| Formula | System | Theory | Remark | Result |
|---|---|---|---|---|
| (2×2)-O/Ru(0001) (0.25 ML, hcp hollow) | F atom (bonded to 3 Ru of the surface) of reacted NF3 (split into FN (on Ru) and 2 × F (on Ru)), 0.99 nm⁻² coverage | r2SCAN ΔSCF on r2SCAN+rVV10 geometries | its lab check passed, but had no case like this; other products may be lower | core-level F 1s binding energy (from the Fermi level, calibrated to one measured line) 683.00 eV |
| amorphous SiO2 surface at a coverage of 4.1 OH per nm² | F atom (in CF2; bonded to C; one of 2 alike) of reacted CF2 (inserted into a surface Si-O bond), 0.69 nm⁻² coverage | HSE06 ΔSCF on r2SCAN+rVV10 geometries | its lab check passed, but had no case like this; one small patch, and a learned potential made the glass; the surface is metastable, as it has a lower form; other products may be lower | core-level F 1s binding energy (from the vacuum level of the adsorbate-free surface, calibrated to one measured line) 692.32 eV |